Calculated properties

## C2H6Hg2O6Te2 (C2/c), at 6 GPa
HSE06+D3 results
calculated VBM–CBM gap: 2.89 eV

## CoPdB2 (Pmc21), on the lattice of CoNiB2
hybrid DFT (HSE06) results
calculated VBM–CBM gap: 0.00 eV